{"formula": "Bi2TeS2", "sg": "R3m", "xc": "derived from perturbation theory for the dielectric response (r2SCAN)", "greatest of the three principal refractive indices": 4.16, "average Born effective charge of Bi [e]": 4.88}
{"formula": "ternary skutterudite Ge3Ir2S3", "xc": "strained cells' levels (r2SCAN, without spin-orbit coupling)", "hole deformation potential Ξh [eV]": 3.7}
{"formula": "ZnBeGe2N4", "sg": "I-4", "case": "(121) surface", "xc": "r2SCAN", "remark": "may be polar", "γ_surf [J m⁻²]": 2.36}
{"formula": "orthorhombic La3InTe6", "sg": "Cmc21", "xc": "r2SCAN", "optical permittivity ε_opt": 8.50}
{"formula": "trigonal InSiS3", "sg": "P-31m", "xc": "the Bethe-Salpeter equation for an X-ray absorption spectrum (on r2SCAN's bands)", "BSE-calculated cross-section σ at the first peak of the sulfur K-edge NEXAFS spectrum [Mb]": 0.26}
{"formula": "monoclinic Mn4H7", "sg": "P21/m", "xc": "r2SCAN+rVV10", "volume per atom [Å^3/atom]": 8.1}
{"formula": "Na2VS2F", "sg": "P-3m1", "xc": "r2SCAN+rVV10", "bulk modulus [GPa]": 58}
{"formula": "triclinic Nd4Ni3MnO12", "sg": "P-1", "case": "gap: HSE06, wavelength: 633, thickness: 200", "xc": "an independent-particle absorption spectrum (r2SCAN+U, shifted to HSE06's gap)", "remark": "4f levels left out", "theoretical absorption onset offset E_onset − Eg [eV]": 0.25, "refractive index at 633 nm": 2.24, "optical anisotropy Δn (633 nm)": 0.564}